Calculated properties

At the PET-MAD-S 1.6 (machine-learned potential) level, Al4Ga2InP10Sc3 (No. 5) shows a bulk modulus B of 75 GPa.

At the HSE06 level, CdCs2HSb (No. 11) (using the Cs2CdAsH cell parameters) shows a calculated E_g (direct) of 1.743 eV, a directional harmonic mean hole mass ⟨1/m_h*⟩⁻¹ of 0.347 m0 and a median optical transition energy of 4.365 eV.

At the TM level, Al5CoNiRu3 (No. 99) shows a near-Fermi-level density of states (DOS, window half-width ≈ 0.2 eV) of 0.546 states/eV per atom.

According to vdW-DF-cx, FeLaO6SnSr (No. 7) (remark: not the ground state; doubtful: it includes the strain energy of another functional's geometry) has a formation energy per atom of -2.59 eV atom⁻¹.

According to rev-vdW-DF2, FeB-type SiTi has a calculated band-gap energy of 0.00 eV. Experiment gives it a band gap of 0 eV (metallic, no gap).

At the r²SCAN level, BrF2Na (No. 166) shows an average volume per atom of 17.9 Å^3/atom.

According to r²SCAN, FeGa4Mn4Ni4Ru3 (No. 215) has a calculated band-gap energy of 0.00 eV.

According to vdW-DF2, CdO5PtSr2 (No. 71) has an average volume per atom of 16.1 Å^3/atom.

At the LDA level, MnPtY (No. 51) (remark: not the ground state) shows a net spin moment of 0.35 μB/atom.

According to LAK, Pb2SSn2Te3 (No. 99) has a median optical transition energy of 2.434 eV.

According to PBEsol, Ba2CaWO6 (Fm-3m) has a bulk modulus B of 125 GPa.

According to PET-OMat-S (machine-learned potential), AlFe2S2 (No. 139) has an average volume per atom of 16.1 Å^3/atom.